HSE predicts that CsCu3S2 (P-3m1, No. 164) has a calculated minimum direct band gap of 2.87 eV.

HSE gives KGe3TaO9 (P-6c2, No. 188) a calculated minimum direct band gap of 5.70 eV and a calculated band gap with SOC of 5.56 eV.

HSE gives CsLuCdTe3 (Cmcm, No. 63) a calculated minimum direct band gap of 2.27 eV.

HSE predicts that CaPb2F6 (P-3m1, No. 164) has a calculated minimum direct band gap of 6.15 eV.

HSE predicts that perovskite PrScO3 (remark: 4f levels left out) has a calculated minimum direct band gap of 6.09 eV. Experimentally, it has a band gap of 4.74 eV.

HSE gives SrHfN2 (P4/nmm, No. 129) a calculated minimum direct band gap of 2.60 eV and a calculated band gap with SOC of 2.52 eV.

HSE predicts that MgB2C2 (Pnnm, No. 58) has a calculated minimum direct band gap of 2.62 eV.

HSE predicts that SrAsBr (P2_1/m, No. 11) has a calculated minimum direct band gap of 0.67 eV.

HSE gives CdZn(SeCN)4 (P1) a calculated minimum direct band gap of 4.36 eV.

HSE gives LaBr4O2(ClO2) (P-1, No. 2) a calculated minimum direct band gap of 2.41 eV.

HSE predicts that Rb2TiO3 (Cmcm, No. 63) has a calculated minimum direct band gap of 5.25 eV.

HSE predicts that NdAgTe2 (P2_12_12, No. 18) (remark: 4f levels left out) has a calculated minimum direct band gap of 1.20 eV.